First-principles data

MoVN₂(10-10) slab in P-3m1, No. 164, 4.9 Å thick
functional: DFT-PBE
vacuum work function: 4.6 eV